Computed values

CsNa2CuO2 (I4/mmm), neutral Na vacancy, 30-atom cell by PBEsol => net spin magnetic moment per cell 1 Bohr magnetons, largest single-site spin moment (m_max) 0.094 Bohr magnetons
ZrHf3TaCo (Imm2) by PBEsol => DOS within ~0.4 eV of E_F 1.076 states/eV per atom, largest single-site spin moment (m_max) 0.222 Bohr magnetons, energy of mixing ΔE_mix (reference states: ZrHf4Co and ZrTa4Co, both in space group P4/mmm) 15.83 meV/atom
LaIrAl2 (Cmcm), (0 0 1) surface plane, film thickness 14.6 Å by optB88-vdW => calculated E_gap 0.00 eV
Zn2WMoN4 (P-6m2), (11-20) surface plane, film thickness 4.3 Å by TM (remark: doubtful: it includes the strain energy of another functional's geometry) => specific surface energy 2.86 J m⁻²
CoNi3Si8 (Cmmm) by r2SCAN => lattice constant a 7.558 Å, lattice parameter b 10.70 Å, lattice parameter c 3.781 Å
Fe10Si, slab cut parallel to the (100) plane, approximately 10 Å thick, with Ru on the outermost Fe sites by PBEsol => DOS within ~0.2 eV of E_F 1.058 states/eV per atom, spin polarisation near the Fermi level -2.36 %, largest single-site spin moment (m_max) 2.688 Bohr magnetons
Ba3NiSb2O9 (P-3m1), Sn substituting for Sb, 1 in 4 by HSE06 => calculated maximum gap around the Fermi energy 1.336 eV, calculated energy gap between occupied and unoccupied states 0.000 eV, net spin magnetic moment per cell 3 Bohr magnetons, largest single-site spin moment (m_max) 1.753 Bohr magnetons
TaNbW2 (Pmmm), neutral Nb vacancy, 32-atom cell, from the pure elements by r2SCAN => defect formation energy 3.79 eV
Hf6AlN (R-3) by mBEEF (remark: doubtful: it includes the strain energy of another functional's geometry) => heat of formation -0.54 eV atom⁻¹
digallium pentatelluride (I4/m), point defect Ti_{Te} (4-fold site), 1 out of 40 by r2SCAN => energy of substitution -0.48 eV
Ti2Mo6CN3 (C2), point defect Mo_{Ti}⁰, pure-element reservoirs, 36-atom supercell by r2SCAN => defect formation energy 1.47 eV
double perovskite strontium aluminum tantalate, vanadium on the aluminum site, 1 out of 4 by HSE06 => calculated energy gap between occupied and unoccupied states 2.209 eV, net spin magnetic moment per cell 2 Bohr magnetons, largest single-site spin moment (m_max) 1.777 Bohr magnetons